{"formula": "H-terminated Si0.5Ge0.5(100)-(2×1), one H per dimer atom, with added O at 6.5 nm⁻²", "case": "recoil ejection of SiH from the surface, outward-normal kick to SiH (3× Si-O surface bonds, Si at −1.21 Å relative to the highest atom), 1.22 nm² cell area, 0 K, one trajectory, 19.42 eV recoil, fragment comprising the kicked atoms and ligands that remained bound to them, less any that dissociated", "xc": "r2SCAN molecular dynamics", "maximum force holding the departing fragment back [eV/Å]": 10.72, "rise of the leaving fragment at the point of greatest force pulling it back [Å]": 1.09}
{"formula": "originally adsorbate-free Si(111) in the (2×2) adatom/rest-atom reconstruction, with 3.9 Cl nm⁻² added by adsorption", "case": "removal of one surface atom as SiCl4(g), lateral cell area of 1.53 nm²", "xc": "rev-vdW-DF2//r2SCAN+rVV10", "remark": "not checked against measurements; an upper bound", "lowest-energy removal cost among the sites examined, any ligands taken off the surface [eV]": 5.18}
{"formula": "CrF3(01-12) at its fivefold site", "case": "reaction CrCl2* + F* + SiCl4(g) → CrCl3* + SiFCl3(g) at a top Cr atom (originally bonded to 5 F), lateral cell area of 1.27 nm²", "xc": "HSE06-D3(BJ)//r2SCAN+rVV10", "remark": "not checked against measurements; a state may be metastable", "energy of reaction for ligand uptake [eV]": 0.82}
{"formula": "Al(CH3)3Cl* + ZrCl3* → Al(CH3)2Cl* + Zr(CH3)Cl3* on the Al-terminated D023 ZrAl3(110) surface", "xc": "optB88-vdW//rev-vdW-DF2", "remark": "this method puts whole depositions too far uphill", "ΔE_r (each adsorbed species calculated separately) [eV]": -1.04}
{"formula": "amorphous Ga-Zn oxide (Ga:Zn = 2:1)", "case": "O atom (bonded to 2 Ga and 1 Zn; 3.14 Å from the defect) at an O vacancy holding one H (charge +1; as H on metal; the missing O was bonded to 2 Ga and 1 Zn; nearest metals Ga at 1.6 Å, Zn at 2.4 Å, Ga at 2.4 Å, Ga at 3.1 Å and Ga at 3.1 Å)", "xc": "r2SCAN meta-GGA", "remark": "not checked against measurements; a learned potential made the glass; without the cell's charged background, about 0.2 eV higher per unit of positive charge; with the core hole its sign may differ", "initial-state ΔBE(O 1s) vs. the O mean in the defect-free film [eV]": -0.46, "initial-state chemical shift of the O 1s XPS binding energy from the same atom's defect-free value [eV]": 0.18}
{"formula": "C2H2 adsorbed on (110)-oriented, Al/Ir-terminated IrAl after predeposition of 15.6 Al atoms per nm²", "case": "simulation cell of 1.02 nm² in the surface plane", "xc": "optB88-vdW//rev-vdW-DF2", "remark": "the same calculation in rev-vdW-DF2 missed its lab check on clean surfaces", "adsorption energy E_ads (negative = bound) [eV]": -2.15, "weakening of adsorption relative to the clean surface (positive if weaker) [eV]": 0.45}
{"formula": "bare TiN(100)", "case": "band of the antisymmetric Ti-N stretch of N bonded to Hf and five Ti (one mode per cell) at the reacting site after the step HfCl4 → HfCl3* + Cl*, lateral cell size 1.2 nm²", "xc": "DFT (PBEsol)", "remark": "the product may have lower forms", "bond length averaged over the stretching bonds [Å]": 2.218}
{"formula": "glassy CaMgSi2O6", "case": "reaction Si-O + HF → Si-F + H-O of one molecule with one Si-O bond, at one 1.6 Å bond picked as typical, with the attacked Si bonded to 4 O, and the leaving O to 1 Si, 1 Mg and 1 Ca at angles of 118° and 144° to the bond, before the molecule comes", "xc": "r2SCAN+rVV10", "remark": "a learned potential made the glass", "q_Bader(attacked Si) [e]": 3.22, "net atomic charge of the leaving O from Bader analysis [e]": -1.62}
{"formula": "otherwise clean InN(10-10) surface", "case": "reaction OH* → O* + H* (decomposition of an adsorbed fragment; the group's H moves to a surface N atom that is three or more bonds from its site, and its O atom bonds to a surface In atom that is two bonds from its site) at two bonded surface atoms (In-OH and N-H), 1.61 nm² slab cell", "xc": "r2SCAN+rVV10", "remark": "not checked against measurements", "energy change of the reaction [eV]": 0.24, "best-site reaction energy to the product, among the sites sampled [eV]": -0.18}
{"formula": "Ga2O3", "sg": "C2/m", "case": "cleavage on the (101) plane, β-gallia-type structure, axes b < c < a, β = 104°, a corrugated cut whose sides interlock by 1.27 Å, with Ga outermost on both sides", "xc": "r2SCAN meta-GGA", "remark": "not checked against measurements; may depend on the slab's thickness; the clean faces are a reconstruction, which may need heat to form", "relaxed work of separation W_sep in the 1×1 surface cell (both surfaces combined) [J/m^2]": 3.07}
{"formula": "germanium diffusion along the coincidence-site-lattice interface between rhodium (111) and titanium-terminated TiN(111)", "case": "domain-matched at 16:13 surface unit cells, 13.9° twist, TiN carrying strains of -0.4% and -0.4%", "xc": "RPBE", "remark": "the same calculation in r2SCAN missed its lab check; an idealized interface; metastable, as the host can rebuild around the defect", "segregation energy relative to the most stable site in bulk Rh (negative = favourable) [eV]": -0.10}
{"formula": "a 2-atom Rh cluster on bare hexagonal La2O3(0001)", "case": "lowest form found, unreacted with the surface", "xc": "DFT (PBEsol)", "remark": "the same calculation in r2SCAN+rVV10 missed its lab check", "E_b = [n E_adatom/slab − E_cluster/slab − (n − 1) E_slab]/n [eV]": 0.48, "E_(N−1) + E_1 − E_N (adsorbed clusters and isolated adatom) [eV]": 0.95, "formation energy per atom with respect to bulk metal [eV]": 3.09, "E_b/n relative to isolated gas-phase atoms (positive = bound) [eV]": 3.58}